Task: estimate the DFT-r2SCAN result for the (001) surface of MnIr4 in I4/m (5.7 Å film) (remark: not the ground state).
Answer: surface energy 2.93 J/m2

Task: estimate the DFT (LDA) result for an atomically thin sheet of ordered PtSe1.5Te0.5 in No. 6 (number of layers: 3) (remark: doubtful).
Answer: work function 4.62 eV

Task: estimate the DFT-HSE06 result for a Fe4NbHf5(101) slab in No. 123 (6.1-Å-thick slab) (remark: doubtful).
Answer: density of states within about 0.2 eV of the Fermi level 0.582 states/eV per atom

Q: What does PET-OMAD-S (machine-learned potential) give for a neutral Zr monovacancy (VZr) in Zn3Au2PdZr3 in No. 189 (27-atom host supercell, chemical potentials taken from the elemental phases)?
A: The defect formation energy is 2.59 eV.

Task: estimate the PET-OMat-S (machine-learned potential) result for Al6Rh2CoRu3 in No. 65.
Answer: transverse speed of sound in a polycrystal 3.687 km/s and elastic Debye temperature 516.0 K

Task: estimate the DFT-r2SCAN result for Ti incorporated on the Sc sublattice (TiSc) (next to 6 C) in Al2ScCNO in No. 166 (1 out of 6).
Answer: substitution energy 0.66 eV

Q: What does MACE-MPA-0 (machine-learned potential) give for Ag3Cd2Pd4 in No. 71?
A: The shear modulus (Hill average) is 36.72 GPa, the Young's modulus (Hill average) is 98.50 GPa, the highest zone-centre vibration of the computed cell is 159.2 cm⁻¹, the energy of mixing from Pd4Ag5 and Pd4Cd5 in the I4/mmm structure is -35.19 meV/atom, the Poisson's ratio (Hill average) is 0.341 and the longitudinal speed of sound in a polycrystal is 3.818 km/s.

Q: What does HSE12s give for Cr substituting for Ti in L12 TiPt3 in Pm-3m (1 in 8) (remark: doubtful)?
A: The density of states within about 0.4 eV of the Fermi level is 0.317 states/eV per atom.

Q: What does DFT-r2SCAN give for an Au6Sr2Ba(10-10) slab in No. 191 (21.4-Å-thick slab)?
A: The mean distance to the nearest neighbour is 2.954 Å, the distance between the film's outermost nuclei is 19.23 Å and the shortest distance between two atoms is 2.732 Å.

Q: What does Stillinger-Weber (force field) give for Zn5CdS2SeTe3 in Cm?
A: The shear modulus (Hill average) is 31.74 GPa, the Young's modulus (Hill average) is 83.28 GPa, the highest zone-centre vibration of the computed cell is 424.8 cm⁻¹, the energy of mixing from Cd6S2SeTe3 and Zn6S2SeTe3 in the Cm structure is -9.509 meV/atom, the Poisson's ratio (Hill average) is 0.312 and the longitudinal speed of sound in a polycrystal is 4.699 km/s.

Task: estimate the TM result for the (11-20) surface of CdInSbS in R3m (4.4 Å film) (remark: doubtful: it includes the strain energy of another functional's geometry).
Answer: surface energy 0.33 J/m2

Q: What does DFT-r2SCAN give for Co6LiGe6 in No. 191?
A: The energy of formation is -0.13 eV/atom.

Task: estimate the optB88-vdW result for Ca incorporated on the Y sublattice (CaY) (16-fold site) in Ga8Ru3Y3 in No. 12 (1 out of 6).
Answer: density of states within about 0.4 eV of the Fermi level 0.517 states/eV per atom

Task: estimate the DFT-PBEsol result for an ordered TiTa0.5Nb0.5N2(100) slab in No. 139 (6.5-Å-thick slab).
Answer: work function 2.95 eV

Task: estimate the DFT-r2SCAN result for a neutral Ga monovacancy (VGa) (site 1 of 3) in Al2Ga3N2P3 in No. 8 (30-atom simulation cell) (remark: doubtful: the result may have an error that comes from the set-up or the analysis).
Answer: mean outward shift of the defect site's first shell of neighbours 0.181 Å

Task: estimate the DFT-HSE06 result for the (100) surface of Al3B2As5 in I-4m2 (5.6 Å film).
Answer: theoretical band gap 0.00 eV

Task: estimate the r2SCAN+SOC result for a (110) film of YbIr (about 12 Å thick, with Pd for the outermost Ir) (remark: doubtful).
Answer: work function 3.11 eV

Q: What does r2SCAN+D4 give for a Fr4OCl2(100) slab in No. 139 (14.5-Å-thick slab)?
A: The ionization energy is 2.04 eV.

Task: estimate the TASK result for an AlFeMnNb(110) slab in No. 216 (10.4-Å-thick slab).
Answer: net moment 1.15 μB/atom

Q: What does DFT-HSE06 give for the (110) surface of Mn4FeAl5 in P4/mmm (7.9 Å film)?
A: The density of states within about 0.2 eV of the Fermi level is 0.346 states/eV per atom, the spin polarisation near the Fermi level is -25.17 % and the largest spin moment on one atom is 3.892 μB.

Q: What does DFT-HSE06 give for an Al5Pd4Mn(110) slab in No. 123 (6.4-Å-thick slab) (remark: doubtful: it includes the strain energy of another functional's geometry)?
A: The surface energy is 1.31 J/m2.

Task: estimate the DFT-PBEsol result for D03 TbMg3.
Answer: net moment 1.45 μB/atom

Q: What does optB88-vdW give for a ZrFe2Si2(100) slab in No. 139 (3.8-Å-thick slab)?
A: The net moment is 0.50 μB/atom.

Q: What does r2SCAN+rVV10 give for a BiNiTe(11-20) slab in No. 156 (8.0-Å-thick slab) (remark: doubtful)?
A: The density of states within about 0.2 eV of the Fermi level is 0.377 states/eV per atom.

Q: What does DFT-r2SCAN give for a PdScP(001) slab in No. 62 (7.4-Å-thick slab)?
A: The surface energy is 1.87 J/m2.

Q: What does DFT-PBEsol give for CuAgSb in No. 139?
A: The lowest optical phonon at the zone centre (negative if imaginary) is 62.40 cm⁻¹.

Q: What does DFT-PBEsol give for a NiFe3Mn(11-20) slab in No. 160 (4.8-Å-thick slab) (remark: doubtful)?
A: The surface energy is 2.98 J/m2.

Q: What does DFT (LDA) give for a neutral Ge vacancy (4-fold site) in Ca2CuZn4Ge3 in P-4m2 (30-atom cell)?
A: The density of states within about 0.4 eV of the Fermi level is 0.337 states/eV per atom.

Task: estimate the PET-MAD-S 1.6 (machine-learned potential) result for InCuAgAu2 in No. 160.
Answer: lowest optical phonon at the zone centre (negative if imaginary) 43.61 cm⁻¹

Task: estimate the vdW-DF-cx result for Si incorporated on the B sublattice (SiB) in CdB2GeO6 in No. 148 (1 out of 8) (remark: doubtful: it includes the strain energy of another functional's geometry).
Answer: substitution energy 1.74 eV

Task: estimate the DFT-r2SCAN result for W incorporated on the Zr sublattice (WZr) (site 2 of 2) in NbZr4C5 in No. 139 (5% W-doped).
Answer: density of states within about 0.4 eV of the Fermi level 0.228 states/eV per atom

Q: What does DFT-PBEsol give for Sc incorporated on the Ti sublattice (ScTi) in a sheet of ordered Hf0.25Zr0.25Ti0.5S2 (1 out of 6) (remark: doubtful)?
A: The substitution energy is -0.47 eV.